Task: estimate the r2SCAN result for Ra2Ge (Fm-3m).
Answer: G 11 GPa and Young modulus 28 GPa

Q: What does r2SCAN give for ilmenite-type NaBiO3?
A: The electron band mass is 0.41 m₀.

Q: What does r2SCAN+D4 give for TbB (R-3m)?
A: The weighted surface energy of the Wulff shape is 1.22 J/m^2, the Wulff area fraction of the main facet family is 31 %, the flatness of the Wulff polyhedron is 1.38, the elongation of the equilibrium morphology is 1, the sphericity of the Wulff shape is 0.94 and the formation energy ΔE_f for a 5 nm crystallite is -0.281 eV per atom.

Q: What does r2SCAN give for Ba2(CN2)F2(01-11) (P-3m1)?
A: The surface energy per unit area is 0.31 J/m^2.

Q: What does r2SCAN give for Hf3CP (Cmcm)?
A: The B_0 is 180 GPa.

Task: estimate the r2SCAN result for YWN2 (P-1).
Answer: ΔH_f -1.06 eV per atom

Q: What does HSE06 give for Hg5Br2 (C2/c)?
A: The computed bandgap is 0.98 eV.

Q: What does r2SCAN give for ordered Sr0.25Ca0.75TiO3 (Pm)?
A: The ε_STH − ε_VBM is 1.41 eV and the STH binding energy is 0.484 eV.

Task: estimate the r2SCAN result for AuO2 (P42/mnm).
Answer: volumetric mass density 10.73 g cm⁻³, cohesive energy 2.93 eV per atom and DOS(E_F) 0.277 per eV per atom

Task: estimate the r2SCAN+rVV10 result for Pd20Sb7(12-32) (R-3).
Answer: surface energy per unit area 1.54 J/m^2

Q: What does r2SCAN give for Ti4CuN2 (Cmcm)?
A: The lowest formation energy of an A_B + B_A antisite defect pair is 3.85 eV.

Task: estimate the PBEsol result for Mn6Si2B (P-62m).
Answer: ΔH_f -0.33 eV per atom

Q: What does r2SCAN give for ZrNbNi6 (P4/mmm)?
A: The ΔH_f is -0.25 eV per atom.

Q: What does the study of adsorption in BEEF-vdW (on RPBE's structures) give for InZr3N2(0001) (P63/mmc) (slab: large)?
A: The BEEF-vdW ensemble standard deviation of the CO adsorption energy is 0.29 eV.

Q: What does r2SCAN+rVV10 give for double perovskite La2MgSnO6?
A: The volume per atom is 12.8 Å³ per atom.

Q: What does r2SCAN give for Zr2Zn3Al(0001) (R-3m)?
A: The r2SCAN-calculated energy of nondissociative adsorption of NH3 is -1.09 eV.